Computed values

The (12-32) surface of Ti2FeAl3 (R-3m) was studied in r²SCAN, where its surface energy equals 1.91 J m⁻². The (100) surface of BaLaAlTiO6 (F-43m) was studied in r²SCAN (remark: may be polar), where its surface energy equals 1.42 J m⁻².